Simulation summary

When the aqueous equilibrium [Au(H2O)2]⁺ + C2H7NO ⇌ [Au(C2H7NO)(H2O)]⁺ + H2O (ligand, in any protonation state: ethanolamine) is calculated with r2SCAN-D4/SMD//B3LYP-D4 with 12 explicit outer waters (remark: the same calculation in ωB97M-V/SMD missed its lab check; the method's mean absolute error on like measurements is 1.9 log units), the lg K for complex formation at 25 °C is 9.4.